Simulation summary

Q: What does r2SCAN meta-GGA give for ScIn3S6 (space group R32) (R32 order with 50% unlike pairs)?
A: The effective mass of electrons is 0.19 m₀.